crystal & symmetry & system & functional & result \\
\hline
Mg2GeO4 & Fd-3m & - & rigid-ion Morse (force field) & lowest optical phonon at the zone centre (negative if imaginary) 192.8 cm⁻¹ \\
Cd2SnO4 & C2/m & - & HSE & lowest optical phonon at the zone centre (negative if imaginary) 81.18 cm⁻¹ \\
Lu2OSeF2 & R-3m & -1% biaxial strain in the (11-20) plane & GGA-PBEsol & lowest optical phonon at the zone centre (negative if imaginary) 54.52 cm⁻¹; mean electronic relative permittivity 5.111; long-wavelength refractive index (mean over directions) 2.261 \\
BiAl2CuSe2 & I-4m2, tetragonal & - & GGA-PBEsol & lowest optical phonon at the zone centre (negative if imaginary) 39.75 cm⁻¹; mean lattice thermal conductivity at 300 K 6.363 W/(m K); lattice thermal conductivity across the c axis at 300 K 7.526 W/(m K); mean lattice thermal conductivity at 300 K with a single isotope of each element 6.405 W/(m K) \\
Cd3Se2Te & P3m1, trigonal & - & PBEsol+U+D4 & lowest optical phonon at the zone centre (negative if imaginary) 25.14 cm⁻¹ \\
NaScO2 & R-3m & at 12 GPa & HISS & lowest optical phonon at the zone centre (negative if imaginary) -499.2 cm⁻¹ \\
Zn4SSe3 & P3m1, trigonal & pressure: 6 GPa & PET-OMat-S (machine-learned potential) & lowest optical phonon at the zone centre (negative if imaginary) 39.59 cm⁻¹ \\
PbSiGe2 & C2/m, monoclinic & at the lattice parameters of SnSiGe2 & PET-OMAD-S (machine-learned potential) & lowest optical phonon at the zone centre (negative if imaginary) 18.19 cm⁻¹ \\
CuRhZrSc & F-43m, cubic & pressure: 6 GPa & PET-OMAD-S (machine-learned potential) & lowest optical phonon at the zone centre (negative if imaginary) 91.42 cm⁻¹ \\
Be2ZnSe2Te & I-4m2 & - & GGA-PBEsol & lowest optical phonon at the zone centre (negative if imaginary) 79.94 cm⁻¹; mean electronic relative permittivity 7.030; long-wavelength refractive index (mean over directions) 2.651; birefringence (extraordinary less ordinary index) 0.014 \\
Ga4BaGe3 & P4/mmm, tetragonal & - & PET-OMat-S (machine-learned potential) & lowest optical phonon at the zone centre (negative if imaginary) 35.66 cm⁻¹ \\
PdAg5 & P-62m, hexagonal & - & r²SCAN & lowest optical phonon at the zone centre (negative if imaginary) 69.52 cm⁻¹ \\
SrAu2GaSn & Imm2 & - & GGA-PBEsol & lowest optical phonon at the zone centre (negative if imaginary) 43.77 cm⁻¹ \\
PdAuCuIn & Pmmm & - & GGA-PBEsol & lowest optical phonon at the zone centre (negative if imaginary) 77.12 cm⁻¹; electron-phonon coupling constant λ 0.316; electrons' mean free path at 300 K 14.54 nm \\
cubic Laves phase Cr2Ta & - & +2% uniaxial strain parallel to [111] & r²SCAN & lowest optical phonon at the zone centre (negative if imaginary) 147.9 cm⁻¹ \\
HgB2C8As8 & P-3m1, trigonal & - & HSE06+D3(BJ) & lowest optical phonon at the zone centre (negative if imaginary) -36.40 cm⁻¹ \\